At the r²SCAN+rVV10 level, rhombohedral SrPbS2 (R-3m) shows an atomic volume of 26.9 Å³/atom.
According to HSE06, Ba3Sc2WO9 (P-3m1) has an atomic volume of 13.9 Å³/atom.
At the r2SCAN level, tetragonal HgAu2O4 (I41/a) shows an atomic volume of 13.2 Å³/atom.
According to r²SCAN+rVV10, Ti4O7 (C2/m) has a formation energy of -3.31 eV atom⁻¹. In experiments on Ti4O7 (P-1), the formation enthalpy is -3389.6 kJ/mol (298 K).
According to r2SCAN, triclinic GeF3 (P-1) has a clamped-ion permittivity ε_∞ computed with the r2SCAN functional of 2.52.
According to r2SCAN, monoclinic TiNbS6 (Pm) has an atomic volume of 19.5 Å³/atom.
According to HSE06, rhombohedral AgSiP (R3m) has a calculated min. direct gap of 1.73 eV and a density of 4.43 g cm⁻³.
According to r2SCAN, TbRe2SiC (Cmcm) has a formation energy of -0.55 eV atom⁻¹.
According to HSE06, rhombohedral Pb3Sn(CO3)4 (R3m) has a calculated electronic band gap E_g with SOC included of 3.78 eV.
At the r²SCAN+rVV10, an upper bound level, Sb2S6O21 (P-1) shows a ferroelectric double-well depth of 0.0 meV/atom and a polarization switching barrier of 0.0 meV/atom.
At the r²SCAN+rVV10 level, hexagonal PbTaSe2 (P-6m2) shows a current spin polarization (I_maj − I_min)/(I_maj + I_min) of 0.0 %, an rms group velocity of electrons at the Fermi energy of 6.22 10⁵ m/s, a lowest plasma frequency ω_p along any direction of 2.50 eV, a ρ_0λ of 19.8 10⁻¹⁶ Ω m², a ρ × λ (best axis) of 15.0 10⁻¹⁶ Ω m² and a product of bulk resistivity and mean free path along the least favourable axis of 54.0 10⁻¹⁶ Ω m².
At the HSE06 level, tetragonal Li2HgSnTe4 (I-42m) shows a calculated energy band gap of 1.27 eV.
At the r2SCAN level, tetragonal Li5MgSe (P4/mmm) shows a density of 1.66 g cm⁻³, an energy relative to competing phases of 84 meV/atom, a crystal binding energy relative to isolated atoms of 2.28 eV atom⁻¹ and a Fermi-level density of states of 0.30 per eV per atom.
According to r2SCAN, monoclinic Al3BS6 (C2) has a calculated min. direct gap of 2.69 eV.
At the HSE06 level, Rb2HfCl6 (P-3m1) shows a calculated min. direct gap of 5.40 eV.
According to isotropic Eliashberg theory in r²SCAN, Hf3NbTc2Ge3 (Amm2) has a T_c (iso. Eliashberg, r2SCAN) of 4.4 K.
At the r2SCAN level, hexagonal Zr6Sb2Se (P-62m) shows a formation energy of -0.79 eV atom⁻¹.
At the r²SCAN+rVV10 level, monoclinic TlAlS2 (C2/c) (remark: without LO-TO splitting) shows a highest optical phonon frequency at Γ of 499 1/cm.
At the Boltzmann equation in PET-MAD (on a structure that the potential relaxed and DFT didn't) level, RbCaAs (P4/nmm) (temperature: 300) shows a MLIP-BTE mean free path Λ_50 at 50% thermal conductivity accumulation at 300 K of 4.1 nm.
According to r²SCAN+rVV10, rhombohedral Cs3Ag3As2 (R-3m) has a density of 5.63 g cm⁻³, an energy relative to competing phases of -41 meV/atom and a crystal binding energy relative to isolated atoms of 2.69 eV atom⁻¹.
At the HSE06 level, monoclinic (NF3)(BrF5) (Cm) shows a calculated energy band gap of 5.66 eV.
According to r2SCAN, tetragonal Ti2MoB2 (P4/mbm) has a density of 6.19 g cm⁻³, an energy relative to competing phases of 21 meV/atom, a crystal binding energy relative to isolated atoms of 6.19 eV atom⁻¹ and a Fermi-level density of states of 0.47 per eV per atom.
At the r²SCAN+rVV10 level, monoclinic ZrICl (P2/m) shows a magnetization M of 0.00 μ_B/atom.
At the r²SCAN+rVV10 level, orthorhombic LaSeCl (Pnma) shows a density of 5.59 g cm⁻³ and a crystal binding energy relative to isolated atoms of 5.36 eV atom⁻¹.